r²SCAN run on D022 TaAl3 [I4/mmm] finished: formation energy = -0.37 eV/atom [measured: formation enthalpy = -95.3 kJ/mol (298 K, Knudsen effusion mass spectrometry)]
SCAN run on VNb2CN2 [P3m1] (remark: doubtful: it includes the strain energy of another functional's geometry) finished: formation energy = -0.96 eV/atom
MACE-MPA-0 (machine-learned potential) run on GeBiSbTe₄, sheet finished: formation energy = -0.17 eV/atom
WC run on AlGa₅P₆ [Pm, monoclinic] (remark: doubtful: it includes the strain energy of another functional's geometry) finished: formation energy = -0.42 eV/atom
MACE-MPA-0 (machine-learned potential) run on AlNbO4 [I41/a] finished: formation energy = -2.84 eV/atom
PET-OMat-S (machine-learned potential) run on CrTiC₂ [P4/mmm, tetragonal] finished: formation energy = -0.33 eV/atom
GGA-PBE run on ZnCo₂As [Fm-3m, cubic] finished: formation energy = -0.01 eV/atom
GGA-PBE run on SnGaCu₆ [Pmm2, orthorhombic] (remark: doubtful: it includes the strain energy of another functional's geometry) finished: formation energy = -0.02 eV/atom
GGA-PBEsol run on ordered In₀.₂₅Ga₀.₂₅Al₀.₅N [P3m1, trigonal] finished: formation energy = -0.83 eV/atom
r2SCAN+D3(BJ) run on La3Sn [Pm-3m] finished: formation energy = -0.58 eV/atom
r²SCAN run on SnTiCs₄Cl₁₂ [P4/mmm, tetragonal] (remark: doubtful: it includes the strain energy of another functional's geometry) finished: formation energy = -1.96 eV/atom
r²SCAN run on Al₃BSb₂As₂ [Pmm2, orthorhombic] (remark: doubtful: it includes the strain energy of another functional's geometry) finished: formation energy = -0.13 eV/atom
LAK run on Ti₂SnPb₃O₉ [P4mm, tetragonal] (remark: doubtful: it relaxed to a cell whose proportions differ from the given one's by over 8%) finished: formation energy = -2.36 eV/atom
SevenNet-l3i5 (machine-learned potential) run on HfGeSi₂O₈ [P2, monoclinic] finished: formation energy = -2.44 eV/atom
PBE+U run on CoRb₄O₃ [P-1, triclinic] finished: formation energy = -1.34 eV/atom
PBE+U run on FeNiK₃O₄ [Cmcm, orthorhombic] finished: formation energy = -1.48 eV/atom
MACE-MPA-0+D3(BJ) (machine-learned potential) run on Ca2AlTaO6 [P4/mmm] finished: formation energy = -3.24 eV/atom
PET-OMat-S (machine-learned potential) run on Zn₃S₂Se [P3m1, trigonal] finished: formation energy = -0.77 eV/atom
SevenNet-l3i5 (machine-learned potential) run on Al₄NiCu₂Ir [Pmm2, orthorhombic] finished: formation energy = -0.56 eV/atom
GGA-PBEsol run on HfTi3O8 [P2] (remark: doubtful: it includes the strain energy of another functional's geometry) finished: formation energy = -3.19 eV/atom
GGA-PBEsol run on Pb₂Ge₅C [P3m1, trigonal] finished: formation energy = 0.66 eV/atom
r²SCAN run on PdAuAg6In4 [Cm] (remark: doubtful: it includes the strain energy of another functional's geometry) finished: formation energy = -0.13 eV/atom
DFT-LDA run on ZnCd₂Se₂Te [Immm, orthorhombic] (remark: doubtful: it includes the strain energy of another functional's geometry) finished: formation energy = -0.33 eV/atom
optB88-vdW run on Ba3Ti2NbO9 [Cmmm] (remark: doubtful: it includes the strain energy of another functional's geometry) finished: formation energy = -3.37 eV/atom